We ran py-sc-fermi, on r2SCAN's energies with HSE06's band edges on LuTa3O9 (P21/m, no. 11) (remark: or less) and found that its log10 valence-band hole density (cm⁻³, T = 700 K) is 4.7.